Simulation summary

compound  system  theory  result
tetragonal SrTiO3(001) (clean, TiO2-terminated)  etch step *Ti + *OH + HCl(g) → *Ti-Cl + H2O(g) (HCl turning OH into H2O, with its Cl going to Ti; once the site has reacted with 1 HCl), 1.21 nm² supercell  r2SCAN+rVV10  product-state length of the new Ti-Cl bond 2.24 Å
NH2/NH-terminated β-Si3N4(0001) (6.0 NH2/nm², 6.0 NH/nm²)  etch step (*N)2(*NH)Ti(NH2) + HCl(g) → (*N)2(*NH)TiCl + NH3(g) (HCl replacing NH2; Ti in place of the reacting Si atom), cell area 1.50 nm²  r2SCAN+rVV10  final-state length of the newly formed Ti–Cl bond 2.32 Å
(101)-oriented α-cristobalite SiO2 with 4.9 single surface silanol groups per square nanometer  etch step (*O)3TiF + HCl(g) → (*O)2TiClF···*OH (HCl adding across the Ti-O back bond; Ti in place of the reacting Si atom), cell area 1.63 nm²  r2SCAN+rVV10  final-state length of the newly formed Ti–Cl bond 2.32 Å; final-state length of the newly formed O–H bond 0.97 Å